Ga3Al2P3Sb2 (Imm2) | r2SCAN | calculated minimum direct band gap 0.685 eV
BeCu₂GeSe₄ (I4̄, no. 82) | r2SCAN | maximum phonon frequency at Γ (simulation cell) 468.0 cm-1
Mo₂WH₃ (Cmcm, no. 63) | MACE-MPA-0 (machine-learned potential) | Hill shear modulus 117.5 GPa | E_VRH 312.8 GPa | maximum phonon frequency at Γ (simulation cell) 1109 cm-1 | energy of mixing ΔE_mix (reference states: WH and MoH, both in space group P63/mmc) 9.316 meV atom⁻¹ | ν_VRH 0.332 | isotropic aggregate V_P 6.256 km/s
B19 TiNi | PBEsol | minimum optical phonon frequency ω_min at the Γ point (imaginary modes negative) 116.2 cm-1
Cs2TeN2 (R-3m) | BEEF-vdW | direction-averaged hole mass m_h (harmonic mean) 1.822 mₑ | Hill shear modulus 6.04 GPa | E_VRH 15.24 GPa | elastic constant C11 17.46 GPa | elastic constant C12 7.43 GPa
LaIrAs (I4₁md, no. 109), (100) biaxial strain, ε_∥ = +2%, ε_⊥ = 0 | PBEsol | calculated E_g 0.00 eV [expt.: unstrained LaIrAs (I41md): band gap = 0 eV (a metal, no gap)]
MgZn₂Se₃ (Cm, no. 8) | PET-MAD-S 1.6 (machine-learned potential) | volume per atom 23.9 A^3/atom
NbTa₂ (Fd3̄m, no. 227) | SCAN | calculated E_g 0.00 eV